DFT results

r2SCAN meta-GGA run on glassy Co–Ta–B–P (59 at.% Co, 8 at.% Ta, 26 at.% B and 7 at.% P) (remark: a learned potential made the glass; the density missed its lab check) finished: mean coordination by solid-angle shells = 11.660, mean bond length by solid-angle shells = 2.398 Å
r2SCAN meta-GGA run on Rh3YbC in Pm-3m finished: per-atom electron population of the occupied C(2p) states = 3.1, carbon 2p band centre (filled states only, Fermi level at zero) = -5.69 eV
r2SCAN+rVV10 run on BaLaAuSe3 in Cmcm, 197Au Mössbauer spectrum finished: Au quadrupole splitting = -1.11 mm/s, zz component of the Au electric-field-gradient tensor in its principal axis system = -9.52 ×10²¹ V/m², η_Q(Au) = 0.78
r2SCAN meta-GGA run on GaIn6Mg2 in C2/m finished: ΔE_hull = 54 meV atom⁻¹
r2SCAN with spin–orbit coupling run on Pt4Pd7Rh in P-3m1 finished: magnetic anisotropy constant K = 2.81 MJ/m³, magnetocrystalline anisotropy energy = 3.2 meV per magnetic atom, μ₀H_a = 23 T, hardness parameter κ = 6.05, theoretical limit of the magnetic energy product (BH)_max = 19 kJ/m³
r2SCAN with spin–orbit coupling run on Ba3Si4P6 in P2_1/m (remark: The undoped crystal's own electrons and holes change the coefficient by 10 μV/K or more up to 10¹⁹ per cm³ at 900 K, and the second set's often at heavier doping and lower temperature too. Those values hang on the gap, and on giving electrons and holes the same relaxation time. r2SCAN usually makes a gap too narrow. HSE06 gives these bands a gap of 1.08 eV) finished: ratio of electrical conductivity to relaxation time at 300 K without doping = 2.3e-06 ×10¹⁸ per Ω m s
r2SCAN meta-GGA run on Ir3Ca2O8 in C2/m finished: Curie–Weiss θ = 62 K
r2SCAN meta-GGA run on Ca3NS in C2/c finished: calculated VBM–CBM gap = 0.61 eV
r2SCAN meta-GGA run on Ca7NbSi2N9 in P21/m finished: polaronic hole mass = 3.2 m₀
r2SCAN meta-GGA run on ScAgP2O7 in C2, T = 300 K finished: phonon frequency below which 50% of the heat is carried = 116 cm-1, phonon frequency below which 90% of the heat is carried = 387 cm-1
r2SCAN meta-GGA run on FeHfP in Pnma finished: min E(other magnetic orders) − min E(altermagnetic orders) = 25 meV per magnetic atom
r2SCAN+U run on CoNaCl4 in P-1 finished: m_e* at 11° from [10−1] = 6.7 m₀, effective mass of electrons at an angle of 28° to the normal of the (100) plane = 18 m₀, m_e* at 15° from [1−11] = 43 m₀
r2SCAN meta-GGA run on ZnIrTa in Cmcm, 193Ir Mössbauer spectrum finished: Ir quadrupole splitting = 1.64 mm/s, zz component of the Ir electric-field-gradient tensor in its principal axis system = 9.89 ×10²¹ V/m², η_Q(Ir) = 0.69
r2SCAN with HSE06 band edges run on beta-Al2TiO5 in Cmcm, Nb on Ti's site, in the growth that favours it most (remark: further charges may be stable) finished: charge-state +1 formation energy (E_F at the VB maximum) = -3.02 eV
HSE06 hybrid DFT run on ZnSnAs2(100) on top of InAs(100), fit 3 (remark: not checked against measurements) finished: ΔE_v (ZnSnAs2 relative to InAs) = 0.10 eV
r2SCAN with spin–orbit coupling run on SrAl2Sb2 in R-3m, holes (remark: The undoped crystal's own electrons and holes change the coefficient by 10 μV/K or more up to 10¹⁸ per cm³ at 300 K, up to 10¹⁹ at 600 K and up to 10¹⁹ at 900 K, and the second set's often at heavier doping and lower temperature too. Those values, of which some even have their sign reversed, hang on the gap, and on giving electrons and holes the same relaxation time. r2SCAN usually makes a gap too narrow. HSE06 gives these bands a gap of 0.29 eV) finished: 900 K Seebeck coefficient when doped to 1e+19 carriers per cubic centimeter = 0 μV K⁻¹
r2SCAN with HSE06 band edges run on K3Ge(OH)S3·H2O in P-1, H vacancy, site 2i at 0.36 0.08 0.38 finished: E(+/-) - E_VBM = 1.36 eV, E_CBM - E(+/-) = 2.92 eV
r2SCAN with spin–orbit coupling run on BaSrMgBi2 in Cmc21, holes (remark: The undoped crystal's own electrons and holes change the coefficient by 10 μV/K or more up to 10¹⁹ per cm³ at 600 K and up to 10¹⁹ at 900 K, and the second set's often at heavier doping and lower temperature too. Those values, of which some even have their sign reversed, hang on the gap, and on giving electrons and holes the same relaxation time. r2SCAN usually makes a gap too narrow. HSE06 gives these bands a gap of 0.32 eV) finished: 900 K Seebeck coefficient when doped to 1e+18 carriers per cubic centimeter = -7 μV K⁻¹
HSE06 with spin–orbit coupling run on CsC2N5 in C2/c, positive charge carriers (holes) (remark: The holes are so heavy that they may hop rather than move in bands, which the calculation assumes) finished: 600 K Seebeck coefficient when doped to 1e+18 carriers per cubic centimeter = 778 μV K⁻¹, 600 K Seebeck coefficient when doped to 1e+19 carriers per cubic centimeter = 579 μV K⁻¹, 600 K Seebeck coefficient when doped to 1e+20 carriers per cubic centimeter = 380 μV K⁻¹, 600 K Seebeck coefficient when doped to 1e+21 carriers per cubic centimeter = 176 μV K⁻¹
r2SCAN meta-GGA run on BaSrAuGe2Si in Fmmm finished: zz component of the Au electric-field-gradient tensor in its principal axis system = 33.3 ×10²¹ V/m², η_Q(Au) = 0.31, unsigned quadrupole coupling constant (QCC) of Au = 440 MHz, highest nuclear quadrupole resonance frequency of gold = 223 MHz
r2SCAN+U shifted to the HSE06 gap run on RbUBr4 in C2/c finished: direct-transition absorption coefficient α(589 nm) = 1.1 per μm, ideal solar cell efficiency for a 0.5 μm thick absorber with direct absorption only = 17.6 %
r2SCAN with spin–orbit coupling run on ZnO in P6_3mc (remark: The undoped crystal's own electrons and holes change the coefficient by 10 μV/K or more up to 10¹⁸ per cm³ at 900 K, and the second set's often at heavier doping and lower temperature too. Those values hang on the gap, and on giving electrons and holes the same relaxation time. r2SCAN usually makes a gap too narrow. HSE06 gives these bands a gap of 2.45 eV) finished: ratio of electrical conductivity to relaxation time at 600 K without doping = 8.8e-05 ×10¹⁸ per Ω m s
r2SCAN with spin–orbit coupling run on Fe3V2Nb in P4/mmm finished: magnetic anisotropy constant K = -0.11 MJ/m³, magnetocrystalline anisotropy energy = -0.011 meV per magnetic atom
r2SCAN meta-GGA run on PtPdTi4 in P4/mmm finished: number of interstitial electrons per formula unit = 0.37
r2SCAN with spin–orbit coupling run on Ga3Fe5Ge2 in Cmcm finished: magnetic anisotropy constant K = 0.20 MJ/m³, magnetocrystalline anisotropy energy = 0.035 meV per magnetic atom
r2SCAN with spin–orbit coupling run on RhMnLaSi2 in I-4m2 finished: magnetic anisotropy constant K = 0.0038 MJ/m³, magnetocrystalline anisotropy energy = 0.0021 meV per magnetic atom
HSE06 hybrid DFT run on indium-oxygen glass (40 at.% In and 60 at.% O), nickel atom occupying an indium site (remark: this method missed its lab check; a learned potential made the glass; only 2 of 6 sites gave a value) finished: σ of the vertical level E − E_V over sites, q = 0 → +1 = 0.14 eV
HSE06 hybrid DFT run on AlZn2AgSe4 in I-42m, zinc vacancy (remark: further charges may be stable) finished: E(2+/0) - E_VBM = 0.20 eV, E_CBM - E(2+/0) = 2.01 eV
r2SCAN with HSE06 band edges run on delafossite CuScO2 in R-3m, Mg on Sc's site, in the growth that favours it most (remark: further charges may be stable) finished: defect formation enthalpy with the Fermi energy at midgap = -0.63 eV
r2SCAN meta-GGA run on EuPtSi in P213 finished: zz component of the Eu electric-field-gradient tensor in its principal axis system = 0.82 ×10²¹ V/m², unsigned quadrupole coupling constant (QCC) of Eu = 17.8 MHz, highest nuclear quadrupole resonance frequency of europium = 5.35 MHz, zz component of the Pt electric-field-gradient tensor in its principal axis system = 33.8 ×10²¹ V/m², η_Q(Pt) = 0.00
HSE06 with spin–orbit coupling run on In0.1875Ga0.8125N/Al0.5Ga0.5N on In0.1875Al0.8125N(0001) (remark: this method failed a lab check: barrier for holes) finished: ΔE_v (In0.1875Ga0.8125N relative to Al0.5Ga0.5N) = 0.506 eV
r2SCAN meta-GGA run on Ir2CrNa2S6 in C2/m finished: zz component of the Ir electric-field-gradient tensor in its principal axis system = 8.88 ×10²¹ V/m², η_Q(Ir) = 0.74, unsigned quadrupole coupling constant (QCC) of Ir = 175 MHz, highest nuclear quadrupole resonance frequency of iridium = 95.2 MHz